CoNi3Si8 (space group Pmmm), Sb_{Si} center (next to 4 Ni), on 1 of 16 sublattice sites by SevenNet-l3i5 (machine-learned potential) → substitution energy E_sub 1.36 eV
ScCuSTe (space group Pmm2), Zr_{Sc} center, on 1 of 8 sublattice sites by DFT-LDA (remark: doubtful: it includes the strain energy of another functional's geometry) → substitution energy E_sub 0.86 eV